Computed values

formula; space group; system; theory; remark; result
3C-silicon carbide; F-43m; point defect Ni(Si), 3C polytype, charge +1, spin 1/2, about C3v symmetry, nucleus: C with 4 Si at 1.89 Å, 4.78 Å from the atom with the most spin, mean of 3 alike; r²SCAN on HSE06 geometries; in a test radical the isotropic part was over 25% off the all-electron value; "¹³C isotropic hyperfine parameter a_iso 7.01 MHz; dipolar ¹³C hyperfine coupling constant T (A∥ = a_iso + 2T) 1.27 MHz"
diamond (carbon); -; Al(C)–B(C) pair, charge -1, spin 1/2, about C3v symmetry, nucleus: C with 1 B at 1.54 Å and 3 C at 1.54 Å, 1.54 Å from the atom with the most spin, mean of 3 alike; HSE06; -; "¹³C isotropic hyperfine parameter a_iso -10.7 MHz; dipolar ¹³C hyperfine coupling constant T (A∥ = a_iso + 2T) 2.73 MHz; local spin population from Voronoi analysis 0.018 electrons; l = 0 projected spin population in the atom's PAW sphere -0.002 electrons; integrated p spin density inside the atomic PAW sphere 0.001 electrons"